Computed values

kamchatkite KCu₃O(SO₄)₂Cl (Pnma); r2SCAN meta-GGA; energy above hull (E_hull): 0.0 meV atom⁻¹; atomization energy per atom: 4.15 eV atom⁻¹; D_calc: 3.54 g/cm³ [measured: KCu3O(SO4)2Cl (kamchatkite, Pna21): density = 3.48 g/cm³ (measured specific gravity)]
Y2PtAuGa4 (Amm2); r2SCAN meta-GGA; DOS at the Fermi level (SOC included): 0.23 per eV per atom
CsCrP2SeS6 (C2); r2SCAN+rVV10 shifted to the HSE06 gap; photon energy at which the direct absorption coefficient reaches 1 μm⁻¹: 3.16 eV; calculated absorption onset relative to the band gap: 0.10 eV; photon energy at which the direct absorption coefficient reaches 10 μm⁻¹: 3.68 eV; linear absorption coefficient (direct transitions, 589 nm): 0.00 per μm; limiting efficiency of a 0.5-micrometre-thick solar cell based on the direct absorption spectrum: 2.9 %
C2H10F10N2Np2 (C2/c); r2SCAN+rVV10; on-site magnetic moment m_Np: 2.60 Bohr magnetons
YMg2Rh2 (P4/mbm); r2SCAN meta-GGA; shear modulus G: 45.4 GPa; tensile modulus: 118 GPa; Poisson's ratio: 0.30; D_calc: 6.35 g/cm³; bulk modulus of elasticity: 95.4 GPa; elastic anisotropy (universal index): 0.10
MgHf2Mo (P4/mmm); r2SCAN meta-GGA; DOS at the Fermi level (SOC included): 0.71 per eV per atom
Sr₃Cu₃Zn (Cmcm); r2SCAN meta-GGA; minimum Cu–Zn interatomic distance: 2.53 Å; distance between nearest copper atoms: 2.58 Å; minimum Sr–Cu interatomic distance: 3.03 Å
C14H12O8S (P-1); HSE06 hybrid DFT; calculated band gap E_g: 4.25 eV
C₁₀H₉F₂N₃O (P1̄); r2SCAN+rVV10; V_zz at the O nucleus: -12.5 ×10²¹ V/m²; EFG asymmetry parameter η at the O site: 0.69; magnitude of C_Q(O): 7.72 MHz; highest nuclear quadrupole resonance frequency of oxygen: 2.15 MHz
K₂SnCl₄ (Cmmm); r2SCAN+rVV10; formation enthalpy: -1.80 eV atom⁻¹
La₂Cr₃O₁₂ (Fddd); r2SCAN meta-GGA; average volume of lanthanum atoms by Bader partitioning: 18.3 Å3; average volume of chromium atoms by Bader partitioning: 7.1 Å3; average volume of oxygen atoms by Bader partitioning: 17.2 Å3
Bi2CuPdO6 (P21/c); r2SCAN+U; Bi 6s electron count per atom (filled states): 1.8; bismuth 6s band centre (filled states only, valence band top at zero): -8.59 eV; Bi 6p electron count per atom (filled states): 1.3; bismuth 6p band centre (filled states only, valence band top at zero): -3.91 eV; Cu 3d electron count per atom (filled states): 9.2; copper 3d band centre (filled states only, valence band top at zero): -3.84 eV